Computed values

Compound & Symmetry & Case & Theory & Remark & Energy of formation [eV] \\
\hline
Ba$_{6}$GaSb$_{2}$ & P31m & neutral gallium self-interstitial ($\mathrm{Ga_{i}}$), 27-atom cell, from the pure elements & PET-OMat-S (machine-learned potential) & - & -0.34 \\
Ta$_{2}$NbWCo$_{8}$ & P3m1 & neutral missing cobalt atom ($\mathrm{v_{Co}}$) (site 1 of 4), 36-atom cell, from the pure elements & HSE & doubtful: it includes the strain energy of another functional's geometry & 1.65 \\
MgZn3Si2O8 & Imm2 & neutral Si-on-Zn antisite (4-fold site), 28-atom cell, from the pure elements & MACE-MPA-0+D3(BJ) (machine-learned potential) & - & 1.29 \\
cubic perovskite CsVF$_{3}$ & - & neutral fluorine self-interstitial ($\mathrm{F_{i}}$), 30-atom cell, from the pure elements & r2SCAN+rVV10 & - & -1.25 \\
Cu$_{6}$TaVTe$_{8}$ & P$\bar{4}$m2 & neutral missing tellurium atom ($\mathrm{Va_{Te}}$) (next to 3 Cu and 1 Ta), 32-atom cell, from the pure elements & HSE & doubtful: it includes the strain energy of another functional's geometry & 3.57 \\
Sc$_{3}$InN$_{4}$ & Cmmm & neutral missing nitrogen atom ($\mathrm{v_{N}}$) (site 1 of 4), 32-atom cell, from the pure elements & r²SCAN & - & 2.90 \\
CsSrN9 & C2/c & neutral Sr vacancy, 44-atom cell, from the pure elements & HSE & - & 8.73 \\
Rb3KCu2P2 & Pm & neutral P vacancy (8-fold site), 32-atom cell, from the pure elements & GGA-PBEsol & doubtful & 3.46 \\
V$_{5}$Al$_{2}$C$_{3}$ & R$\bar{3}$m & neutral carbon self-interstitial ($\mathrm{C_{i}}$), 40-atom cell, from the pure elements & LDA & doubtful: it includes the strain energy of another functional's geometry & 1.75 \\
InGa$_{3}$N$_{2}$As$_{2}$ & Pm & neutral indium on the arsenic site ($\mathrm{In_{As}}$) (next to 3 Ga and 1 In), 32-atom cell, from the pure elements & BEEF-vdW & doubtful: it includes the strain energy of another functional's geometry & 2.23 \\
CdSn2S3 & Imm2 & neutral Cd interstitial, 30-atom cell, from the pure elements & r²SCAN & doubtful: it includes the strain energy of another functional's geometry & 1.17 \\
Cs$_{2}$PbCl$_{2}$At$_{2}$ & I4/mmm & neutral missing lead atom ($\mathrm{v_{Pb}}$), 35-atom cell, from the pure elements & HSE & doubtful: it includes the strain energy of another functional's geometry & 3.85 \\
ZnMnSiO$_{5}$ & P$\bar{1}$ & neutral missing oxygen atom ($\mathrm{v_{O}}$) (site 5 of 5), 32-atom cell, from the pure elements & HSE & not the ground state; doubtful: it includes the strain energy of another functional's geometry & 1.33 \\
TiCo$_{2}$Cu & P4/mmm & neutral missing cobalt atom ($\mathrm{v_{Co}}$), 32-atom cell, from the pure elements & r2SCAN+rVV10 & doubtful & 1.70 \\
GdAgCu4 & F-43m & neutral H interstitial, 24-atom cell, from the pure elements & r²SCAN & - & 0.18 \\
In$_{6}$PAs$_{5}$ & R3 & neutral arsenic on the indium site ($\mathrm{As_{In}}$) (site 4 of 4), 48-atom cell, from the pure elements & r²SCAN & - & 2.01 \\
GaAl$_{5}$Sb$_{6}$ & R3 & neutral gallium on the aluminum site ($\mathrm{Ga_{Al}}$) (site 2 of 3), 48-atom cell, from the pure elements & SCAN+rVV10 & doubtful: it includes the strain energy of another functional's geometry & 0.14 \\
MnNi$_{5}$Sb & P4/mmm & neutral antimony on the nickel site ($\mathrm{Sb_{Ni}}$) (12-fold site), 28-atom cell, from the pure elements & PET-OMat-S (machine-learned potential) & - & 0.56 \\
HfMoSb4 & Cm & neutral Sb vacancy (next to 1 Hf, 2 Mo and 3 Sb), 48-atom cell, from the pure elements & r²SCAN & - & 1.97 \\
Sr2PtZn3Ga4 & P-4m2 & neutral Sr vacancy, 30-atom cell, from the pure elements & optB88-vdW & doubtful: it includes the strain energy of another functional's geometry & 3.09 \\
Sn$_{2}$GeSi$_{5}$ & Cmm2 & neutral tin on the germanium site ($\mathrm{Sn_{Ge}}$), 32-atom cell, from the pure elements & SCAN & doubtful: it includes the strain energy of another functional's geometry & 0.38 \\
NaBa3SbO6 & R-3c & neutral Sb vacancy, 44-atom cell, from the pure elements & MACE-MPA-0+D3(BJ) (machine-learned potential) & - & 11.68 \\
Pb$_{3}$Sn$_{2}$HgTe$_{6}$ & Pm & neutral missing tin atom ($\mathrm{v_{Sn}}$) (site 1 of 2), 24-atom cell, from the pure elements & GGA-PBEsol & - & 1.22 \\
Mg$_{4}$CdZnO$_{6}$ & C2/m & neutral zinc on the magnesium site ($\mathrm{Zn_{Mg}}$) (site 1 of 2), 24-atom cell, from the pure elements & GGA-PBEsol & - & 2.78 \\